Simulation summary

| crystal | case | theory | remark | adsorption energy (negative if bound) [eV] |
|---|---|---|---|---|
| 1,3-cyclohexadiene adsorbed on hydroxylated α-Al2O3(0001), with 15.3 bridging OH per nm² | coverage 0.73 per nm², intact | rev-vdW-DF2//r2SCAN+rVV10 | not checked against measurements | -0.53 |
| SiMe3(NMe2) adsorbed on fluorinated bixbyite In2O3(111), with 3.4 bridging F per nm² | associative (non-dissociative) adsorption at 0.56 nm⁻² | ωB97M-V//r2SCAN+rVV10 | not checked against measurements | -1.41 |